Simulation summary

Ta2ZnAl (#139), fixed Ta2AuAl cell
functional: GGA-PBEsol
electronic density of states near the Fermi level (within about 0.2 eV): 0.462 states/eV per atom
polarization-averaged intraband plasma energy: 5.636 eV
intraband plasma frequency ωp (E ∥ ab): 6.229 eV
mean ρ0 × λ over crystal directions: 10.92 10⁻¹⁶ Ω m²
basal-plane resistivity scaling figure of merit (ρ0λ): 9.393 10⁻¹⁶ Ω m²

CaAcGaO4 (#107)
functional: GGA-PBEsol
CBM effective mass: 0.56 mₑ

CsRbAuCl (F-43m)
functional: GGA-PBEsol
remark: without LO-TO splitting
top zone-centre optical mode: 87 cm-1

TiNiSi4 (#123), -0.8% biaxial strain parallel to (100)
functional: SevenNet-0 (machine-learned potential)
mean atomic volume: 15.1 A^3/atom

NbReSSe3 (#156)
functional: HSE06+D3(BJ)
largest atomic spin magnetic moment: 0.586 μ_B

Si3GeSn2 (#119)
functional: GFN1-xTB (tight binding)
bulk modulus K: 71 GPa

CrB-type YCo
functional: MS-B86bl
mean atomic volume: 20.2 A^3/atom

NaCdSb (#194)
functional: HSE06 hybrid DFT
formation energy: -0.35 eV atom⁻¹